Mg2RhAg2 [Cmmm] by r2SCAN → reflectivity at 450 nm 56 %, reflectivity at 550 nm 61 %, reflectivity at 633 nm 71 %, reflectivity at 650 nm 71 %
B20 CoSi [P213] by r2SCAN → reflectivity at 450 nm 42 %, reflectivity at 550 nm 45 %, reflectivity at 633 nm 42 %, reflectivity at 650 nm 43 %
NiRhO4 [P2/m] by r2SCAN+U → reflectivity at 450 nm 27 %, reflectivity at 550 nm 43 %, reflectivity at 633 nm 49 %, reflectivity at 650 nm 49 %
NiAl8 [I4/mmm] by r2SCAN → reflectivity at 450 nm 75 %, reflectivity at 550 nm 76 %, reflectivity at 633 nm 79 %, reflectivity at 650 nm 80 %
YZr2Pd9 [P4/mmm] by r2SCAN → reflectivity at 450 nm 65 %, reflectivity at 550 nm 63 %, reflectivity at 633 nm 59 %, reflectivity at 650 nm 58 %
Mg5Au4Zn2 [C2/m] by r2SCAN → reflectivity at 450 nm 73 %, reflectivity at 550 nm 71 %, reflectivity at 633 nm 70 %, reflectivity at 650 nm 70 %
NiRhCuAl [F-43m] by r2SCAN → reflectivity at 450 nm 54 %, reflectivity at 550 nm 54 %, reflectivity at 633 nm 57 %, reflectivity at 650 nm 58 %
YScZn10 [Pmmm] by r2SCAN → reflectivity at 450 nm 52 %, reflectivity at 550 nm 53 %, reflectivity at 633 nm 52 %, reflectivity at 650 nm 52 %